When an additional O atom in a-Mo36Si18N46 (in one cell, at the highest saddle of the easiest endless path, with nearby atoms Si 1.61, Mo 1.89, N 2.22 Å away) is calculated with DFT-r2SCAN (remark: a learned potential made the glass), the lowest (imaginary) vibrational frequency of O in the frozen host, of three modes is 111 cm^-1, the O local vibrational mode (LVM) frequency (middle of three, fixed host) is 486 cm^-1 and the O vib. freq. (highest of 3, fixed host) is 907 cm^-1.